Calculated properties

transition-state theory on r²SCAN+rVV10 gives the reaction O-H* + Zr(NMe2)4 → O-Zr(NMe2)3* + HNMe2 (with further changes of bonds; Zr(NMe2)4 = tetrakis(dimethylamido)zirconium) on amorphous SiO2 with 4.1 OH/nm² (1.45 nm² periodic slab, gas held at 10 Pa) (remark: not checked against measurements; an upper limit; one patch of a glass that a learned potential made; other bonds change too; the slab has a lower form) an Arrhenius activation energy for desorption of the gaseous product at 250 °C of 1.12 eV, a log10 of the product desorption prefactor in s⁻¹ (250 °C) of 17.4 and a log10 of the rate coefficient for desorption of the gaseous product in s⁻¹ at 250 °C of 6.6.
transition-state theory on r²SCAN+rVV10 predicts that the reaction O-H* + Ru(EtCp)2 → O-Ru(EtCp)* + EtCpH (Ru(EtCp)2 = bis(ethylcyclopentadienyl)ruthenium) at a full inhibitor layer of acetic acid (bound by AcOH + OH* → C2H3O2* + H2O; 6.7 per nm²), less one molecule per cell, on amorphous HfO2 with 6.7 OH per nm² (1.19 nm² cell, gas at 10 Pa) (remark: not checked against measurements; a surface atom is drawn up, over an unknown barrier; one patch of a glass that a learned potential made; other bonds change too; with estimated vibrations) has an Arrhenius activation energy for desorption of the gaseous product at 250 °C of 1.07 eV, a log10 of the product desorption prefactor in s⁻¹ (250 °C) of 18.7 and a log10 of the rate coefficient for desorption of the gaseous product in s⁻¹ at 250 °C of 8.4.
transition-state theory on r²SCAN+rVV10 predicts that the reaction N-H* + Ru(EtCp)(dmpd) → N-Ru(EtCp)* + Hdmpd (Ru(EtCp)(dmpd) = (2,4-dimethylpentadienyl)(ethylcyclopentadienyl)ruthenium) at a full inhibitor layer of butanal (bound by butanal → C4H8O*; 0.9 per nm²) on a-Si3N4 surface bearing 4.3 NH2 groups and 4.3 NH groups per nm² (1.16 nm² periodic slab, gas held at 10 Pa) (remark: not checked against measurements; its edge-sharing tetrahedra may be unusually reactive; one patch of a glass that a learned potential made; the slab has a lower form; with estimated vibrations) has an Arrhenius activation energy for desorption of the gaseous product at 250 °C of 0.80 eV, a log10 of the product desorption prefactor in s⁻¹ (250 °C) of 20.1 and a log10 of the rate coefficient for desorption of the gaseous product in s⁻¹ at 250 °C of 12.4.